At the SevenNet-0 (machine-learned potential) level, AgAu2In in Cmc21 (remark: doubtful: it relaxed to a cell whose proportions differ from the given one's by over 8%) shows a volume of 19.7 Å³/atom. According to PBEsol, MnPdSb4 in P2/m (spins parallel) has a magnetization M of 0.20 μB/atom. At the PBEsol level, tetragonal perovskite SrSnO<sub>3</sub> (-3% biaxial strain in the (001) plane) (remark: doubtful) shows a hole conductivity effective mass (directional harmonic mean) of 1.687 m_0. According to PBEsol, Pb<sub>4</sub>HgTe<sub>5</sub> in I4/mmm (+1% biaxial strain in the (001) plane) (remark: doubtful: the average over energy may be far from the value at the Fermi level itself, and can even change the other way) has a N(E) within ~0.2 eV of E<sub>F</sub> of 0.193 states/eV per atom.